Within HSE06, an O vacancy in amorphous In-Ga-Zn oxide (In:Ga:Zn = 3:1:1) (mean over 3 sites with 2 In + 1 Ga + 1 Zn around the O site, Fermi level at the conduction band minimum, against ½O2) (remark: a learned potential made the glass; not checked against measurements; some of its traps are shallow in r2SCAN, and may ionise in a larger cell) is found to have a defect formation energy, q = 0 of 3.57 eV.
Within RPBE, N2 adsorbed on W(110), with half a layer of O in threefold hollows (2×1) (coverage 0.88 per nm², intact) is found to have a d_min(N_ads-W_surf) of 2.15 Å.
The reaction O-H* + O-Hf(NEtMe)3* → (O)2Hf(NEtMe)2* + HNEtMe (later ligand exchange; following O-H* + Hf(NEtMe)4 → O-Hf(NEtMe)3* + HNEtMe; the grafted Hf is bonded to two O and one OH of the surface) on OH-terminated amorphous HfO2 (6.7 OH/nm²) (surface supercell of 1.19 nm²) was studied in RPBE//r2SCAN+rVV10 (remark: r2SCAN+rVV10 missed its lab check on barriers; one patch of a glass that a learned potential made; other bonds change too), where its overall reaction barrier, maximum energy rise from any state to a subsequent state, including product desorption equals 0.03 eV.
Within PBEsol (partly with r2SCAN force constants) + T-matrix and Boltzmann transport, Ge on As's site in zinc-blende GaAs (space group F-43m) (charge -1, no free-carrier scattering, 1e20 defects/cm³) (remark: the same calculation in r2SCAN missed its lab check on dopants that give free carriers; the defect's scattering is probably a little low; the change in the bonds probably reaches beyond the atoms calculated) is found to have an average inverse phonon lifetime due to defects at 0.5 THz of 0.0026 ns⁻¹, an average inverse phonon lifetime due to defects at 1 THz of 0.060 ns⁻¹, an average inverse phonon lifetime due to defects at 1.5 THz of 0.99 ns⁻¹, an average inverse phonon lifetime due to defects at 2 THz of 13 ns⁻¹, an average inverse phonon lifetime due to defects at 3 THz of 13 ns⁻¹ and an average inverse phonon lifetime due to defects at 4 THz of 0.36 ns⁻¹.
Within LDA, a perovskite (BaTiO3)_8 cell with Sc occupying 1 and Ta occupying 1 of the Ti positions (single-domain Cm phase, lowest-energy configuration sampled, clamped at its stress-free lattice, 0 K, pseudocubic axes ordered a ≤ b ≤ c) (remark: the same calculation in r2SCAN+rVV10 missed its lab check; the cell is polar, so this may be a frozen ferroelectric's response) is found to have a mean static relative permittivity of 67.9, an a-axis static dielectric constant of 82.9, a static dielectric constant along b of 82.9 and a static k value in the c direction of 38.0.
Within HSE06, (H2)_i in a-InGaZnO4 (3 K/ps quench) (EF at the conduction band minimum, H2 gas reservoir, average for sites adjoining voids) (remark: a learned potential made the glass; not checked against measurements) is found to have a defect formation energy ΔEf (charge state 0, H2 not dissociated) of 0.29 eV.
the gas-phase reaction LiBr → Li + Br was studied in a collision-limit estimate on r2SCAN-D4//PBE0-D3(BJ) (remark: not checked against measurements), where its log10(k∞,max/s⁻¹) at 200 °C equals -30.0, its log10(k∞,max/s⁻¹) at 300 °C equals -22.2 and its log10(k∞,max/s⁻¹) at 400 °C equals -16.7.
Al(acac)(CH3)2 adsorbed on Al-terminated RuAl(100) (acac: acetylacetonate) was studied in optB88-vdW//rev-vdW-DF2 (remark: the same calculation in rev-vdW-DF2 missed its lab check), where its ΔE_ads (negative for stable adsorption) equals -2.82 eV and its formation energy (reference phases: Al(s), CH4(g), H2O(g), H2(g)) equals 1.49 eV.
The reaction MoCl5 → MoCl4* + Cl* at a full inhibitor layer of ethanol (bound by EtOH + OH* → C2H5O* + H2O; 5.4 per nm²) on a-Al2O3 with a surface OH coverage of 7.2 per nm² (surface cell area 1.11 nm², p = 10 Pa) was studied in transition-state theory on r2SCAN+rVV10 (remark: not checked against measurements; from a constrained structure, not a true saddle; one patch of a glass that a learned potential made; the product can fall back, so it assumes a further step that takes 1 s; the slab has a lower form; the top may be a constrained point on the way into the layer; with estimated vibrations), where its log₁₀ of the net reaction rate per surface site (s⁻¹) at 250 °C, side reactions ignored equals -16.4, its log₁₀ of the net reaction rate per surface site (s⁻¹) at 400 °C, side reactions ignored equals -15.8 and its log₁₀ of the net reaction rate per surface site (s⁻¹) at 550 °C, side reactions ignored equals -15.4.
Within RPBE//rev-vdW-DF2, Si2H6* → 2 SiH3* on Cl-precovered Rh(111) (6.0 Cl/nm²) (A = 1.01 nm²) (remark: a bond is so stretched that an adsorbate may be little more than its pieces; an adsorbed state may be short-lived; the path may rise further; only an estimate, as no saddle converged; further bonds break past the saddle; the top lies below the separated reactants or products) is found to have a reverse Ea relative to isolated adsorbed products of 2.24 eV.
Within r2SCAN+rVV10, the reaction O-H* + Hf(NEtMe)4 → O-Hf(NEtMe)3* + HNEtMe (first ligand exchange) on hydroxylated monoclinic ZrO2(-111), with 2.3 terminal OH, 2.3 bridging OH and 2.3 H2O per nm² (surface supercell of 1.33 nm²) is found to have a zero-point energy correction to the reaction energy from the separated reactants to the separated products of 0.00 eV.
Within r2SCAN, Mo on Ti's site in amorphous Ti47N33O20 (mean over sites) (remark: not checked against measurements; a learned potential made the glass; sites were chosen for an easy hop of the host's atom) is found to have an Eb(solute–V_Ti), neighbouring pair, positive for attraction of -0.17 eV.
Within r2SCAN+rVV10, the reaction Ti(NMe2)4 → Ti(NMe2)3* + NMe2* (Ti(NMe2)4 = tetrakis(dimethylamido)titanium) on pristine Cu(111) (supercell area of 0.88 nm²) (remark: this method missed its lab check on barriers; crowded by its periodic images) is found to have a surface reaction barrier starting from the adsorbed state of 0.68 eV and an ETS relative to the separated reactants of -0.85 eV.
Within rev-vdW-DF2, AlH3F* -> AlH3* + F* on γ-TiAl(110) with Al termination (remark: this method missed its lab check; a bond is so stretched that an adsorbate may be little more than its pieces; the barrier may be far too high, as the path may not begin at the reactant's lowest pose) is found to have an energy barrier for the surface reaction from the adsorbed initial state of 1.03 eV.
Within HSE06, Si_i in rhombohedral ordered PbZr0.5Ti0.5O3 (space group R3m) (chemical potentials referenced to the elemental phases) (remark: a lower state may be missing; not checked against measurements) is found to have an E_form (EF at midgap) of -1.62 eV, a most stable charge state with the Fermi level at midgap of 4 e, a defect formation energy of the +4 charge state for EF at the valence band edge of -9.48 eV and a defect formation energy of the +2 charge state for EF at the valence band edge of -3.42 eV.
An O atom (neighbours Zn at 1.89 Å (which has 4 O), Zn at 1.98 Å (4 O), In at 2.04 Å (6 O), In at 2.15 Å (6 O)) in amorphous In-Zn mixed oxide with a molar In-to-Zn ratio of 1:1 (quenched structure 4, no defects) was studied in LAK ΔSCF on r2SCAN geometries (remark: not checked against measurements; a learned potential made the glass), where its O 1s core-level binding energy shift relative to the O average in the defect-free film equals 0.43 eV.